DFT results

Formula & Symmetry & System & Theory & Remark & Result \\
\hline
hexagonal La$_{2}$O$_{3}$ & P$\bar{3}$m1 & hafnium-strontium pair (Hf$_{\mathrm{La}}$–Sr$_{\mathrm{La}}$) & DFT-r2SCAN & - & binding energy (positive if they attract) (Hf_La(+1) + Sr_La(-1) → Hf_La–Sr_La(0)) 0.24 eV \\
rhombohedral CdGaSbSe & R3m & interstitial hydrogen atom (H$_{\mathrm{i}}$) & DFT-HSE06 & further charges may be stable & transition level above valence band (+1/-1) 0.96 eV; transition level below conduction band (+1/-1) 0.01 eV \\
cubic C$_{2}$N$_{4}$Si & Pn$\bar{3}$m & boron atom occupying a silicon lattice site (B$_{\mathrm{Si}}$), Δμ from equilibrium with the host's decomposition products & r²SCAN with HSE06 band edges & further charges may be stable; The perfect crystal gains by a distortion that a defect or a carrier set off in another calculation, so it is probably unstable at 0 K, and these numbers are for the undistorted form & formation energy with Fermi level in mid gap 1.16 eV \\
Ba3Sc4O9 & R-3m & (02-27) surface, ending in Ba (out of Ba3Sc4O9) over Ba2Sc4O9 (out of Ba3Sc4O9) and Ba3Sc4O9, from the bulk band edges & DFT-HSE06 & - & ionization energy 4.32 eV \\